{"compound": "rhombohedral dibismuth triselenide", "system": "Te substitutional on Se (6-fold site), 1-in-21 replacement", "method": "r²SCAN+D3(BJ)", "substitution energy [eV]": 0.57}
{"compound": "MgPt5As", "space_group": "P4/mmm", "system": "Li substitutional on Mg, 1-in-4 replacement", "method": "rSCAN", "remark": "doubtful: it includes the strain energy of another functional's geometry", "substitution energy [eV]": 1.18}
{"compound": "Cu2NiZnTe4", "space_group": "I-42m", "system": "P substitutional on Te, 1-in-16 replacement", "method": "r²SCAN+SOC", "remark": "doubtful: it includes the strain energy of another functional's geometry", "substitution energy [eV]": 0.64}
{"compound": "AgAuS2", "space_group": "P-1", "system": "Cu substitutional on Ag, 1-in-9 replacement", "method": "hybrid DFT (HSE06)", "remark": "doubtful: it includes the strain energy of another functional's geometry", "substitution energy [eV]": -0.10}
{"compound": "GaGeO3", "space_group": "P-31m", "system": "Al substitutional on Ga, 1-in-6 replacement", "method": "MS2", "remark": "doubtful: it includes the strain energy of another functional's geometry", "substitution energy [eV]": -3.18}
{"compound": "Ba11Sr3", "space_group": "C2/m", "system": "La substituting for Sr (12-fold site), 1 in 6", "method": "r²SCAN+SOC", "remark": "doubtful: it includes the strain energy of another functional's geometry", "substitution energy [eV]": 0.56}
{"compound": "NaBeAs", "space_group": "P63/mmc", "system": "Sr substituting for Na, 1 in 8", "method": "DFT (r2SCAN)", "substitution energy [eV]": -0.33}
{"compound": "Pt2In3", "space_group": "P-3m1", "system": "Sb substituting for In (6-fold site), 1 in 18", "method": "PET-OMat-S (machine-learned potential)", "substitution energy [eV]": 0.72}
{"compound": "TaSnSe2", "space_group": "P-6m2", "system": "Sb substitutional on Sn, 1-in-9 replacement", "method": "OFR2", "remark": "doubtful: it includes the strain energy of another functional's geometry", "substitution energy [eV]": 0.22}
{"compound": "Ti2MnRh2CoAl2", "space_group": "P-4m2", "system": "Ni substituting for Co, 1 in 4", "method": "DFT-PBEsol", "substitution energy [eV]": -0.05}
{"compound": "Sc4Rh2AuCu", "space_group": "R-3m", "system": "Ni substitutional on Cu, 1-in-4 replacement", "method": "PET-OMat-S (machine-learned potential)", "substitution energy [eV]": -0.40}
{"compound": "Zn3Sn2O7", "space_group": "Cmc21", "system": "Mg substitutional on Zn (site 2 of 2), 1-in-12 replacement", "method": "DFT (r2SCAN)", "substitution energy [eV]": -2.74}